DFT results

Crystal	Symmetry	Case	Method	Remark	Result
Mg3La4Y	P4/mmm	-	HSE06 hybrid DFT	doubtful: it includes the strain energy of another functional's geometry	formation energy -0.1 eV atom⁻¹
CsSrCl₃ (100)	P4/mbm, no. 127	3.9 Å thick layer	HSE06 hybrid DFT	-	calculated lowest direct bandgap 5.396 eV
KTlLiRhF₆	F4̄3m, no. 216	-	DFT (PBEsol)	-	polycrystalline longitudinal sound velocity 3.757 km s⁻¹; S-wave velocity of the polycrystalline material 1.921 km s⁻¹; Debye temperature (elastic) 269.7 K
Y₂ScAlO₆ (010)	P2₁/c, no. 14	11.1 Å thick layer	HSE06 hybrid DFT	-	calculated energy gap 5.0 eV
Co3Al2Si	P4/mmm	-	HISS	-	net magnetization 0.3 μB/atom
ZrNiAl-type LaPdSn	-	-	PET-OMat-S (machine-learned potential)	-	average volume per atom 24 A^3/atom
YInSe₂	R3m, no. 160	-	DFT (PBEsol)	-	G_Hill 21.14 GPa; E_VRH 54.19 GPa; single-crystal elastic constant C11 66.31 GPa; single-crystal elastic constant C12 23.93 GPa; single-crystal elastic constant C13 27.93 GPa; single-crystal elastic constant C33 83.05 GPa
CaRuGa₂	R3̄m, no. 166	neutral V_Ca, relative to the pure elements, supercell of 32 atoms	PET-MAD-S 1.6 (machine-learned potential)	-	defect formation energy 3.0 eV
NbMnRuIr (110)	F4̄3m, no. 216	8.7 Å thick layer	r2SCAN meta-GGA	-	near-Fermi-level density of states (DOS, window half-width ≈ 0.2 eV) 0.728 states/eV per atom; spin polarisation near the Fermi level 7.82 %; maximum local spin moment 4.230 μB
D022 NbPd3	I4/mmm	Au substituting for Pd (site 1 of 2), 1 in 27	SevenNet-l3i5 (machine-learned potential)	-	substitution energy E_sub 0.4 eV
WPt6Cu	P4/mmm	Pd substituting for Pt (next to 4 Cu and 8 Pt), 1 in 24	r2SCAN+rVV10	-	near-Fermi-level density of states (DOS, window half-width ≈ 0.4 eV) 0.658 states/eV per atom
TaMo₂Si₂C₅	P3m1, no. 156	-	DFT (PBEsol)	-	near-Fermi-level density of states (DOS, window half-width ≈ 0.4 eV) 0.496 states/eV per atom